compound  symmetry  system  theory  remark  result
NiAs-type NbS  -  chlorine atom occupying a sulfur lattice site (Cl<sub>S</sub>), 1 of 18 replaced  DFT-r2SCAN  -  DOS within ~0.4 eV of E<sub>F</sub> 0.614 states/eV per atom
RuAl<sub>2</sub>  I4/mmm  titanium atom occupying an aluminum lattice site (Ti<sub>Al</sub>), 1 of 18 replaced  r2SCAN+D3(BJ)  -  energy of substitution 0.62 eV
BaMoF<sub>6</sub>  R-3  -  DFT-PBEsol  -  bulk modulus B 27 GPa
In<sub>3</sub>P<sub>2</sub>As  Pmn2<sub>1</sub>  -  rVV10  doubtful: it includes the strain energy of another functional's geometry  formation energy from the elements -0.19 eV atom⁻¹
Nb<sub>4</sub>InGaB<sub>2</sub>  P-6m2  zinc atom occupying a gallium lattice site (Zn<sub>Ga</sub>), 1 of 4 replaced  r2SCAN+SOC  -  DOS within ~0.4 eV of E<sub>F</sub> 0.312 states/eV per atom
AuAlS<sub>2</sub>  P2/c  -  DFT-r2SCAN  -  closest atom–atom distance 2.335 Å
MoN  P3m1  scandium atom occupying a molybdenum lattice site (Sc<sub>Mo</sub>), 1 of 18 replaced  DFT-HSE06  -  energy of substitution -4.01 eV
GaSb  P42/mnm  neutral Ga-on-Sb antisite, 32-atom cell, Ga-rich  DFT-HSE06  doubtful: it includes the strain energy of another functional's geometry  E<sub>form</sub> 1.37 eV
ScZr<sub>4</sub>In<sub>5</sub>(110)  P4/mmm  8.8-Å-thick slab  DFT-r2SCAN  -  DOS within ~0.2 eV of E<sub>F</sub> 0.956 states/eV per atom
La<sub>3</sub>Ru<sub>2</sub>Zn<sub>9</sub>  C2/m  neutral oxygen interstitial (O<sub>i</sub>), vs. pure elements, 28 atoms/cell  r2SCAN+rVV10  -  E<sub>form</sub> -4.01 eV
TiNi<sub>2</sub>Te<sub>3</sub>  P2<sub>1</sub>/m  neutral vacancy on the tellurium sublattice (V<sub>Te</sub>) (next to 3 Ni and 1 Ti), 24-atom simulation cell  DFT-HSE06  -  DOS within ~0.4 eV of E<sub>F</sub> 0.466 states/eV per atom
SrSeO3  P21/m  (100) surface, 8.4 Å film  DFT-HSE06  -  VBM depth below vacuum 6.11 eV
D022 TaAl<sub>3</sub>  -  niobium atom occupying a tantalum lattice site (Nb<sub>Ta</sub>), 1 of 9 replaced  MACE-MPA-0 (machine-learned potential)  -  energy of substitution -0.45 eV
CaBi<sub>2</sub>S<sub>4</sub>  R-3m  2D form, 2-layer-thick film  DFT-r2SCAN  -  CBM depth below vacuum 4.76 eV
ZrNiSi  P4/nmm  -  WC  -  DOS within ~0.2 eV of E<sub>F</sub> 0.604 states/eV per atom
Ba<sub>3</sub>CaGa<sub>3</sub>  P6<sub>3</sub>/mmc  neutral vacancy on the calcium sublattice (V<sub>Ca</sub>), 42-atom simulation cell  r2SCAN+SOC  -  DOS within ~0.4 eV of E<sub>F</sub> 0.592 states/eV per atom
Hf2ZrSn2Se10  P-1  neutral Se vacancy (next to 1 Sn and 2 Zr), 30-atom cell, from the pure elements  HSE06+D3(BJ)  doubtful: it includes the strain energy of another functional's geometry  E<sub>form</sub> 1.88 eV
B2 CoAl  Pm-3m  Au substituting for Al, 1 in 16  PET-OMat-S (machine-learned potential)  -  energy of substitution 2.33 eV
CaH<sub>2</sub>PbO<sub>2</sub>Br<sub>2</sub>(010)  Cm  9.7-Å-thick slab  r2SCAN+rVV10  -  theoretical lowest direct bandgap 3.494 eV
HfWC  P31m  neutral tungsten-on-hafnium antisite defect (W<sub>Hf</sub>), 27-atom simulation cell  DFT-r2SCAN  -  DOS within ~0.4 eV of E<sub>F</sub> 0.370 states/eV per atom
Li7TaO6  R3  Si substituting for Li (site 3 of 3), 3.57% Si  DFT (LDA)  -  total magnetization of the cell 1 μB
W<sub>2</sub>SnS<sub>5</sub>Te  Cm  -  DFT-r2SCAN  doubtful: it includes the strain energy of another functional's geometry  formation energy from the elements -0.46 eV atom⁻¹
Mg2RhAu  P4/mmm  Cu substituting for Au, 1 in 8  DFT-r2SCAN  -  DOS within ~0.4 eV of E<sub>F</sub> 0.279 states/eV per atom
HfCoNiIn  F-43m  iron atom occupying a nickel lattice site (Fe<sub>Ni</sub>), 1 of 8 replaced  PBEsol+DMFT  -  largest paramagnetic-state d-shell local moment at long times 0.732 μB; maximum short-time (τ = 0) d-shell moment 1.817 μB
Hf2Se3Te  C2/m  neutral O interstitial, 24-atom cell  OFR2  -  DOS within ~0.4 eV of E<sub>F</sub> 0.079 states/eV per atom
HfZr4Zn3  P4/mmm  -  r2SCAN+SOC  -  DOS within ~0.4 eV of E<sub>F</sub> 0.742 states/eV per atom
eta2-AlCu  -  germanium atom occupying a copper lattice site (Ge<sub>Cu</sub>) (site 3 of 3), 1 of 15 replaced  DFT-r2SCAN  -  cell length a 12.06 Å; unit-cell edge length b 4.077 Å; unit-cell parameter c 6.956 Å; ⟨d<sub>NN</sub>⟩ (dopant site, 11-fold coordination) 2.675 Å; relative change in mean atomic volume 1.923 %
Mn<sub>7</sub>VB<sub>8</sub>  C2  dopants close together  r2SCAN+rVV10  doubtful: it includes the strain energy of another functional's geometry  pairwise interaction energy ΔE<sub>int</sub> (positive = repulsive) -0.278 eV
Ca<sub>2</sub>RuNiGe<sub>2</sub>  P-4m2  iridium atom occupying a ruthenium lattice site (Ir<sub>Ru</sub>), 1 of 4 replaced  r2SCAN+rVV10  -  DOS within ~0.4 eV of E<sub>F</sub> 0.595 states/eV per atom
Fe<sub>3</sub>As(0001)  P6<sub>3</sub>/mmc  4.2-Å-thick slab  DFT-r2SCAN  -  mean NN distance 2.483 Å; slab thickness between the outermost nuclei 2.625 Å; closest atom–atom distance 2.432 Å
PtPdSi  Amm2  -  DFT-PBEsol  -  volume 14.1 Å³/atom
TaNb<sub>4</sub>Ru<sub>5</sub>(101)  P4/m  11.2-Å-thick slab  DFT-PBEsol  -  work function 4.01 eV